{"compound": "C12H17NO3", "space_group": "P-1", "method": "r²SCAN+rVV10", "effective electron mass at 2° to the [01−1] direction [m0]": 1.1, "effective electron mass at 16° to the [111] direction [m0]": 8.0, "effective electron mass at 26° to the [1−1−1] direction [m0]": 14}
{"compound": "Ti8IrPd3", "space_group": "P4/mmm", "method": "r²SCAN", "remark": "metallic, and in good metals electrons carry most of the heat", "B/G": 2.28, "longitudinal sound velocity [km s⁻¹]": 5.69, "shear wave velocity [km s⁻¹]": 2.99, "mean sound speed [km s⁻¹]": 3.35, "θ_Debye [K]": 397, "amorphous limit of the lattice thermal conductivity [W/(m K)]": 1.0}
{"compound": "Ba2Ag7Ga2", "space_group": "C2/m", "method": "r²SCAN", "barium electric field gradient (Vzz) [×10²¹ V/m²]": 14.2, "asymmetry parameter η of the Ba EFG tensor": 0.30, "size of the Ba NMR quadrupolar coupling CQ [MHz]": 80.9, "highest NQR transition frequency for Ba [MHz]": 41.1, "gallium electric field gradient (Vzz) [×10²¹ V/m²]": -4.06, "asymmetry parameter η of the Ga EFG tensor": 0.52}
{"compound": "NbNi2Se3", "space_group": "P2_1/m", "method": "HSE", "calculated band-gap energy [eV]": 0.00}
{"compound": "K4ZnW3O12", "space_group": "P-1", "method": "r²SCAN", "bulk modulus B [GPa]": 31}
{"compound": "CoPdCu", "space_group": "P4/nmm", "method": "HSE", "calculated band-gap energy [eV]": 0.00}
{"compound": "Ba5GaIr2O11", "space_group": "Pnma", "method": "r²SCAN", "energy above hull (E_hull) [meV/atom]": 0.0, "crystal binding energy relative to isolated atoms [eV/atom]": 5.32, "density [g/cm^3]": 7.17, "ΔHf (incl. SOC) [eV/atom]": -2.254}
{"compound": "Y3Rh2Sn4", "space_group": "C2/m", "system": "119Sn Mössbauer spectroscopy", "method": "r²SCAN", "mean IS (vs. CaSnO3 or SnO2) [mm/s]": 1.82}
{"compound": "Rb2TlF3", "space_group": "C2/m", "method": "r²SCAN", "r2SCAN gap without SOC [eV]": 4.40}
{"compound": "Zr2TiNi4Sb4", "space_group": "I-42m", "method": "r²SCAN", "G-modulus [GPa]": 68.8, "Young's modulus (Y) [GPa]": 173, "Poisson ratio": 0.26, "density [g/cm^3]": 7.36, "modulus of hydrostatic compression [GPa]": 119, "Ranganathan–Ostoja-Starzewski anisotropy index": 0.03}
{"compound": "Sr2Ca3Mg", "space_group": "Cmmm", "method": "r²SCAN", "average Bader volume of Sr [Å³]": 35.1, "average Bader volume of Ca [Å³]": 39.4, "average Bader volume of Mg [Å³]": 71.5}
{"compound": "Ca4RuIr2", "space_group": "C2/m", "method": "r²SCAN", "resistivity–mean free path product along the worst axis [×10⁻¹⁶ Ω m²]": 90.0}